LDA gives a 2D sheet of PbSnI6 [R3, no. 146] (thickness 1 layer) a theoretical bandgap of 0.81 eV.